OH-terminated m-ZrO2(-111) (4.5 bridging OH nm⁻²), Zr atom (in C7H12NOZr; bonded to O, N and 5 C, and to 2 O of the surface) of the adsorbed product of the step O-Zr(C5H5)(NMe2)2* + H2O → O-Zr(C5H5)(NMe2)(OH)* + HNMe2 (earlier: ZrCp(NMe2)3 binds at O-H and loses NMe2 as HNMe2), at a coverage of 0.75/nm²
functional: HSE06 ΔSCF on r2SCAN+rVV10 geometries
remark: not checked against measurements; the product may have lower forms; less sure for a transition metal in a compound
core-level Zr 3d5/2 binding-energy shift (relative to Zr bonded to 3 N and 5 C in gaseous ZrCp(NMe2)3): 0.42 eV

α-cristobalite SiO2(101) slab with single (Q3) silanols at a coverage of 4.9 nm⁻², Zr atom (bonded to 4 F, and to 2 O of the surface) of intact adsorbed ZrF4, at a coverage of 0.61/nm²
functional: r2SCAN ΔSCF on r2SCAN+rVV10 geometries
remark: not checked against measurements; less sure for a transition metal in a compound
core-level Zr 3d5/2 binding-energy shift (relative to Zr bonded to 4 F in gaseous ZrF4): -1.41 eV
initial-state part of the Zr 3d5/2 shift (relative to Zr bonded to 4 F in gaseous ZrF4): -0.38 eV
final-state (screening) part of the Zr 3d5/2 shift (relative to Zr bonded to 4 F in gaseous ZrF4): -1.03 eV

hydroxyl-covered (0001) face of alpha-Al2O3 bearing 15.3 bridged OH groups per square nanometre, Zr atom (bonded to 4 Br, and to 3 O of the surface) of intact adsorbed ZrBr4, at a coverage of 0.73/nm²
functional: PBEsol ΔSCF on r2SCAN+rVV10 geometries
remark: not checked against measurements; less sure for a transition metal in a compound
core-level Zr 3d5/2 binding-energy shift (relative to Zr bonded to 4 Br in gaseous ZrBr4): -2.48 eV

(-111)-oriented monoclinic HfO2 after surface hydroxylation (2.3 × 10¹⁴ terminal and 2.3 × 10¹⁴ bridging OH groups/cm²), Zr atom (in Cl3Zr; bonded to 3 Cl, and to 3 O of the surface) of the adsorbed product of the step O-H* + ZrCl4 → O-ZrCl3* + HCl, at a coverage of 0.76/nm²
functional: PBEsol ΔSCF on r2SCAN+rVV10 geometries
remark: not checked against measurements; the product may have lower forms; less sure for a transition metal in a compound
core-level Zr 3d5/2 binding-energy shift (relative to Zr bonded to 4 Cl in gaseous ZrCl4): -2.16 eV

bare (111)-oriented iridium surface, Zr atom (bonded to 4 Cl, and to 2 Ir of the surface) of intact adsorbed ZrCl4, at a coverage of 0.98/nm²
functional: PBEsol ΔSCF on r2SCAN+rVV10 geometries
remark: not checked against measurements; less sure for a transition metal in a compound
core-level Zr 3d5/2 binding-energy shift (relative to Zr bonded to 4 Cl in gaseous ZrCl4, after adding the adsorbate-free surface's work function): -3.07 eV

bare (0001) face of beta-Si3N4, Zr atom (bonded to 4 Cl, and to 3 N of the surface) of intact adsorbed ZrCl4, at a coverage of 0.67/nm²
functional: HSE06 ΔSCF on r2SCAN+rVV10 geometries
remark: not checked against measurements; the surface is metastable, as it has a lower form; less sure, as electrons probably drifted into a level that the hole pulls down; less sure for a transition metal in a compound
core-level Zr 3d5/2 binding-energy shift (relative to Zr bonded to 4 Cl in gaseous ZrCl4): -1.73 eV

H-terminated Si(100)-(2×1) (one H per dimer atom), Zr atom (in Cl3Zr; bonded to 3 Cl, and to Si of the surface) of the adsorbed product of the step Si-H* + ZrCl4 → Si-ZrCl3* + HCl, at a coverage of 0.85/nm²
functional: r2SCAN ΔSCF on r2SCAN+rVV10 geometries
remark: not checked against measurements; the product may have lower forms; less sure, as electrons probably drifted into a level that the hole pulls down; less sure for a transition metal in a compound
core-level Zr 3d5/2 binding-energy shift (relative to Zr bonded to 4 Cl in gaseous ZrCl4): -3.03 eV
final-state (screening) part of the Zr 3d5/2 shift (relative to Zr bonded to 4 Cl in gaseous ZrCl4): -2.39 eV